VRuRh6 (No. 123), recoil-free γ-ray resonance absorption by ruthenium-99 by r²SCAN → Ru isomer shift relative to Ru metal -0.06 mm/s, Ru Mössbauer quadrupole coupling constant e²qQ 0.08 mm/s, EFG tensor eigenvalue V_zz for Ru 1.01 ×10²¹ V/m², η_Q(Ru) 0.00
RuTeSe (No. 14), recoil-free γ-ray resonance absorption by ruthenium-99 by r²SCAN → Ru isomer shift relative to Ru metal -0.55 mm/s, Ru Mössbauer quadrupole coupling constant e²qQ -0.32 mm/s, EFG tensor eigenvalue V_zz for Ru -4.09 ×10²¹ V/m², η_Q(Ru) 0.85
NiRuGa2 (No. 225), recoil-free γ-ray resonance absorption by ruthenium-99 by r²SCAN → Ru isomer shift relative to Ru metal -0.53 mm/s, Ru Mössbauer quadrupole coupling constant e²qQ 0.00 mm/s
NbRuRhPd (No. 47), recoil-free γ-ray resonance absorption by ruthenium-99 by r²SCAN → Ru isomer shift relative to Ru metal -0.10 mm/s, Ru Mössbauer quadrupole coupling constant e²qQ -0.32 mm/s, EFG tensor eigenvalue V_zz for Ru -4.13 ×10²¹ V/m², η_Q(Ru) 0.44
CsRb2RuF6 (No. 59), recoil-free γ-ray resonance absorption by ruthenium-99 by r²SCAN → Ru isomer shift relative to Ru metal -0.75 mm/s, Ru Mössbauer quadrupole coupling constant e²qQ -1.65 mm/s, EFG tensor eigenvalue V_zz for Ru -21.3 ×10²¹ V/m², η_Q(Ru) 0.12
Sc2RuSn2 (No. 12), recoil-free γ-ray resonance absorption by ruthenium-99 by r²SCAN → Ru isomer shift relative to Ru metal -0.28 mm/s, Ru Mössbauer quadrupole coupling constant e²qQ 0.50 mm/s, EFG tensor eigenvalue V_zz for Ru 6.46 ×10²¹ V/m², η_Q(Ru) 0.00
RuRhAl2 (P4/mmm), 99Ru Mössbauer spectrum by r²SCAN → Ru isomer shift relative to Ru metal -0.41 mm/s, Ru Mössbauer quadrupole coupling constant e²qQ 0.19 mm/s, EFG tensor eigenvalue V_zz for Ru 2.40 ×10²¹ V/m², η_Q(Ru) 0.00
CaTiRuO6 (No. 147), recoil-free γ-ray resonance absorption by ruthenium-99 by r²SCAN → Ru isomer shift relative to Ru metal 0.28 mm/s, Ru Mössbauer quadrupole coupling constant e²qQ -0.14 mm/s, EFG tensor eigenvalue V_zz for Ru -1.80 ×10²¹ V/m², η_Q(Ru) 0.00
RuC4O4F6 (No. 2), recoil-free γ-ray resonance absorption by ruthenium-99 by r2SCAN+rVV10 → Ru isomer shift relative to Ru metal -0.57 mm/s, Ru Mössbauer quadrupole coupling constant e²qQ 1.20 mm/s, EFG tensor eigenvalue V_zz for Ru 15.5 ×10²¹ V/m², η_Q(Ru) 0.33
BaRu4As12 skutterudite, recoil-free γ-ray resonance absorption by ruthenium-99 by r²SCAN → Ru isomer shift relative to Ru metal -0.41 mm/s, Ru Mössbauer quadrupole coupling constant e²qQ 0.45 mm/s, EFG tensor eigenvalue V_zz for Ru 5.80 ×10²¹ V/m², η_Q(Ru) 0.00
Mn2Ru (No. 227), recoil-free γ-ray resonance absorption by ruthenium-99 by r²SCAN → Ru isomer shift relative to Ru metal -0.31 mm/s, Ru Mössbauer quadrupole coupling constant e²qQ -0.11 mm/s, EFG tensor eigenvalue V_zz for Ru -1.45 ×10²¹ V/m², η_Q(Ru) 0.48
ZrRuPtIn (No. 119), recoil-free γ-ray resonance absorption by ruthenium-99 by r²SCAN → Ru isomer shift relative to Ru metal -0.50 mm/s, Ru Mössbauer quadrupole coupling constant e²qQ 0.07 mm/s, EFG tensor eigenvalue V_zz for Ru 0.93 ×10²¹ V/m², η_Q(Ru) 0.00
TbRuGa3 (No. 221), recoil-free γ-ray resonance absorption by ruthenium-99 by r²SCAN → Ru isomer shift relative to Ru metal -0.42 mm/s, Ru Mössbauer quadrupole coupling constant e²qQ 0.23 mm/s, EFG tensor eigenvalue V_zz for Ru 3.03 ×10²¹ V/m², η_Q(Ru) 0.00
La2Mg4NiRu (No. 38), recoil-free γ-ray resonance absorption by ruthenium-99 by r²SCAN → Ru isomer shift relative to Ru metal -0.07 mm/s, Ru Mössbauer quadrupole coupling constant e²qQ -1.03 mm/s, EFG tensor eigenvalue V_zz for Ru -13.4 ×10²¹ V/m², η_Q(Ru) 0.18
terbium ruthenate pyrochlore, recoil-free γ-ray resonance absorption by ruthenium-99 by r²SCAN → Ru isomer shift relative to Ru metal -0.26 mm/s, Ru Mössbauer quadrupole coupling constant e²qQ -1.23 mm/s, EFG tensor eigenvalue V_zz for Ru -15.9 ×10²¹ V/m², η_Q(Ru) 0.04
MnGaRuO6 (No. 102), recoil-free γ-ray resonance absorption by ruthenium-99 by r²SCAN → Ru isomer shift relative to Ru metal 0.06 mm/s, Ru Mössbauer quadrupole coupling constant e²qQ 0.33 mm/s, EFG tensor eigenvalue V_zz for Ru 4.20 ×10²¹ V/m², η_Q(Ru) 0.14
K2LiRuF6 (I4/mmm), 99Ru Mössbauer spectrum by r²SCAN → Ru isomer shift relative to Ru metal -0.75 mm/s, Ru Mössbauer quadrupole coupling constant e²qQ -1.83 mm/s, EFG tensor eigenvalue V_zz for Ru -23.6 ×10²¹ V/m², η_Q(Ru) 0.00
TmRuB2 (No. 62), recoil-free γ-ray resonance absorption by ruthenium-99 by r²SCAN → Ru isomer shift relative to Ru metal -0.18 mm/s, Ru Mössbauer quadrupole coupling constant e²qQ 0.49 mm/s, EFG tensor eigenvalue V_zz for Ru 6.35 ×10²¹ V/m², η_Q(Ru) 0.79
Y2Ru3Al (No. 194), recoil-free γ-ray resonance absorption by ruthenium-99 by r²SCAN → Ru isomer shift relative to Ru metal 0.02 mm/s, Ru Mössbauer quadrupole coupling constant e²qQ -0.48 mm/s, EFG tensor eigenvalue V_zz for Ru -6.14 ×10²¹ V/m², η_Q(Ru) 0.80
NbRu2Pt (P4/mmm), 99Ru Mössbauer spectrum by r²SCAN → Ru isomer shift relative to Ru metal -0.10 mm/s, Ru Mössbauer quadrupole coupling constant e²qQ -0.11 mm/s, EFG tensor eigenvalue V_zz for Ru -1.36 ×10²¹ V/m², η_Q(Ru) 0.79
Nb6RuIr5 (C2/m), 99Ru Mössbauer spectrum by r²SCAN → Ru isomer shift relative to Ru metal -0.02 mm/s, Ru Mössbauer quadrupole coupling constant e²qQ 0.46 mm/s, EFG tensor eigenvalue V_zz for Ru 5.98 ×10²¹ V/m², η_Q(Ru) 0.09
NiRu2Pt2 (No. 139), recoil-free γ-ray resonance absorption by ruthenium-99 by r²SCAN → Ru isomer shift relative to Ru metal -0.06 mm/s, Ru Mössbauer quadrupole coupling constant e²qQ -0.02 mm/s, EFG tensor eigenvalue V_zz for Ru -0.20 ×10²¹ V/m², η_Q(Ru) 0.00
ZrTa2Ru (No. 71), recoil-free γ-ray resonance absorption by ruthenium-99 by r²SCAN → Ru isomer shift relative to Ru metal -0.01 mm/s, Ru Mössbauer quadrupole coupling constant e²qQ -0.42 mm/s, EFG tensor eigenvalue V_zz for Ru -5.46 ×10²¹ V/m², η_Q(Ru) 0.47
Ba2RuIrGe2 (No. 115), recoil-free γ-ray resonance absorption by ruthenium-99 by r2SCAN+rVV10 → Ru isomer shift relative to Ru metal -0.48 mm/s, Ru Mössbauer quadrupole coupling constant e²qQ 0.21 mm/s, EFG tensor eigenvalue V_zz for Ru 2.68 ×10²¹ V/m², η_Q(Ru) 0.00
VRuRhPt (Pmmm), 99Ru Mössbauer spectrum by r²SCAN → Ru isomer shift relative to Ru metal -0.11 mm/s, Ru Mössbauer quadrupole coupling constant e²qQ -0.26 mm/s, EFG tensor eigenvalue V_zz for Ru -3.37 ×10²¹ V/m², η_Q(Ru) 0.13
GdRuIrSi2 (No. 119), recoil-free γ-ray resonance absorption by ruthenium-99 by r²SCAN → Ru isomer shift relative to Ru metal -0.34 mm/s, Ru Mössbauer quadrupole coupling constant e²qQ 0.08 mm/s, EFG tensor eigenvalue V_zz for Ru 0.98 ×10²¹ V/m², η_Q(Ru) 0.01
LaRu2CP (No. 63), recoil-free γ-ray resonance absorption by ruthenium-99 by r²SCAN → Ru isomer shift relative to Ru metal -0.30 mm/s, Ru Mössbauer quadrupole coupling constant e²qQ 0.34 mm/s, EFG tensor eigenvalue V_zz for Ru 4.44 ×10²¹ V/m², η_Q(Ru) 0.80
MoMnRuAl (No. 216), recoil-free γ-ray resonance absorption by ruthenium-99 by r²SCAN → Ru isomer shift relative to Ru metal -0.08 mm/s, Ru Mössbauer quadrupole coupling constant e²qQ 0.09 mm/s, EFG tensor eigenvalue V_zz for Ru 1.10 ×10²¹ V/m², η_Q(Ru) 0.00
RuIr2Zn (No. 123), recoil-free γ-ray resonance absorption by ruthenium-99 by r²SCAN → Ru isomer shift relative to Ru metal -0.10 mm/s, Ru Mössbauer quadrupole coupling constant e²qQ -0.31 mm/s, EFG tensor eigenvalue V_zz for Ru -4.04 ×10²¹ V/m², η_Q(Ru) 0.00
HfTi3Ru2 (No. 123), recoil-free γ-ray resonance absorption by ruthenium-99 by r²SCAN → Ru isomer shift relative to Ru metal 0.03 mm/s, Ru Mössbauer quadrupole coupling constant e²qQ -0.01 mm/s
Y2Ru3Zn (No. 166), recoil-free γ-ray resonance absorption by ruthenium-99 by r²SCAN → Ru isomer shift relative to Ru metal 0.01 mm/s, Ru Mössbauer quadrupole coupling constant e²qQ -0.36 mm/s, EFG tensor eigenvalue V_zz for Ru -4.68 ×10²¹ V/m², η_Q(Ru) 0.71
Y2CoRuSi2 (No. 115), recoil-free γ-ray resonance absorption by ruthenium-99 by r²SCAN → Ru isomer shift relative to Ru metal -0.14 mm/s, Ru Mössbauer quadrupole coupling constant e²qQ 0.17 mm/s, EFG tensor eigenvalue V_zz for Ru 2.17 ×10²¹ V/m², η_Q(Ru) 0.00